N adsorbed on clean Cu(110), coverage 16.7 nm⁻², reaction 1/2 N2(g) → N(surface), A = 0.72 nm² per surface cell by rev-vdW-DF2//r2SCAN+rVV10 (remark: r2SCAN+rVV10 missed its lab check; a rebuilt layer, which a real surface needn't reach; the slab may be too thin) → mean energy of reaction for building up this coverage from zero 0.90 eV, mean reaction energy between 11.2 nm⁻² and this coverage 1.24 eV
bare C54-TiSi2(001), N atom (bonded to 2 N, and to Si of the surface) of intact adsorbed benzotriazole, coverage 0.64 per nm² by r2SCAN+rVV10 (remark: the thin slab distorts; the surface is metastable, as it has a lower form) → smallest bond length d(N–N) 1.40 angstrom, longest N–N bond 1.51 angstrom, N–Si(surf) bond length 1.86 angstrom, height above the topmost non-hydrogen atom of the adsorbate-free surface 1.7 angstrom
alpha-quartz SiO2 (P3221), interstitial F, charge 0, spin 1/2, about C1 symmetry, nucleus: Si with 1 F at 1.62 Å and 4 O at 1.62 to 2.04 Å, 2.04 Å from the atom with the most spin by DFT-HSE06 (remark: the isotropic part lacks core polarization) → ²⁹Si A-tensor principal component of least magnitude 8.31 MHz, ²⁹Si principal hyperfine coupling constant (intermediate in magnitude) 9.67 MHz, largest-magnitude principal component of A(²⁹Si) 10.2 MHz
conversion of the ring species cyclo[CH2CH2CH2CHCH]* to cyclo[CH2CH2CHCHCH]* with release of H* onto Co/Si-terminated CoSi2(110) by r2SCAN+rVV10//rev-vdW-DF2 (remark: not checked against measurements) → ΔrE for separately adsorbed species 0.41 eV
the aqueous cleavage of the Si-O bond of Si(NHSiH3)(OSiH3)(OH)-OSiH3 (a cluster model of silicon oxynitride) by acid hydrolysis with H3O⁺, 3 further explicit waters, etchant at 1 mol/L, associative path by LC-ωPBE-D3(BJ)/SMD//B3LYP-D4 (remark: this method missed its lab check) → reactant-complex free energy at 25 °C, referenced to the free reactants 29.6 kJ/mol, relative Gibbs energy of TS1 (Si-O formation, 25 °C, separated reactants taken as zero) 50.9 kJ/mol, Gibbs free energy of the first intermediate (adduct) relative to the separated reactants at 25 °C 27.6 kJ/mol, G(INT2, adduct) − G(separated reactants) at 25 °C 40.4 kJ/mol, Gibbs energy ΔG of transition state 3 (hydrogen transfer step) with respect to infinitely separated reactants at 25 °C 47.0 kJ/mol, relative free energy ΔG of the adduct INT3 at 25 °C with the separated reactants as reference 47.3 kJ/mol
gaseous Rh(NMe2)3, name: tris(dimethylamido)rhodium by ωB97M-V without VV10//ωB97X-D3(BJ) → net dipole moment 0.00 D
a-InGaZnO (In:Ga:Zn = 3:1:2), O atom (bonded to 2 In and 1 Ga; to 3 In and 1 Ga without the defect; 2.89 Å from the defect) at interstitial H (charge +1; as a hydroxyl; nearest metals In at 2.6 Å, In at 2.7 Å, Ga at 2.9 Å, In at 3.0 Å and Ga at 3.1 Å) by LAK on r2SCAN geometries (remark: such values missed their lab check; a learned potential made the glass) → C_Q(¹⁷O) -3.82 MHz
MoN (Pnma, #62), Ti_Mo, Δμi ≤ 0 and vacancy E_f ≥ 0 as the only bounds on the rich limits, no limits from other compounds by DFT-r2SCAN (remark: not checked against measurements; the perfect host can distort, which makes this less sure) → Ti impurity formation energy in the Mo-rich limit, referenced to bulk Ti -2.46 eV, Ti impurity formation energy in the N-rich limit, referenced to bulk Ti -3.49 eV
Mo in place of one N atom 4.3 Å below the TiN(100) surface, Mo moves off-site on relaxation by BEEF-vdW on rescaled rev-vdW-DF2 geometries (remark: the same calculation in rev-vdW-DF2 missed its lab check on pure metals) → substitution energy (Mo taken from solid Mo, N returned to gaseous NH3 minus 3/2 H2) 9.51 eV
reaction Al(CH3CH(CH2)CH3)(hfac)* → Al(hfac)* + CH3CH(CH2)CH3* on Al-terminated θ-CuAl2(001), hfac: hexafluoroacetylacetonate by r2SCAN+rVV10//rev-vdW-DF2 (remark: the same calculation in rev-vdW-DF2 missed its lab check) → activation energy from the adsorbed reactant 1.37 eV
monoclinic ZrO2, Cr_Zr, net spin moment: 0 μB for charge +2, 1 μB for charge +1 by DFT-HSE06 (remark: the same atoms are lower as another defect; the spin is unsure; the host itself traps this carrier about as well) → E(+2/+1) - E_VBM 0.47 eV, E_CBM - E(+2/+1) 4.82 eV
clean w-ZnO(10-10), reaction HfCl4 → HfCl3* + Cl* (dissociative adsorption), lateral cell area of 1.34 nm² by transition-state theory on HSE06-D3(BJ)//r2SCAN+rVV10 (remark: r2SCAN+rVV10 missed its lab check on barriers) → log10 k (s⁻¹) for barrier crossing from the adsorbed state, 100 °C 7.4, log10 k (s⁻¹) for barrier crossing from the adsorbed state, 200 °C 8.6, log10 k (s⁻¹) for barrier crossing from the adsorbed state, 300 °C 9.3, log10 k (s⁻¹) for barrier crossing from the adsorbed state, 400 °C 9.9